Simulation summary

[HSE06] NbRh5 [Cmmm]: enthalpy of formation = -0.5 eV per atom
[MACE-MPA-0 (machine-learned potential)] Y2Ru3Cu [R-3m]: enthalpy of formation = -0.3 eV per atom